crystal  symmetry  system  method  computed energy band gap [eV]
Cd2Zn4S5Te  P3  -4.5% biaxial strain in the (0001) plane, other dimensions held  PBEsol  1.6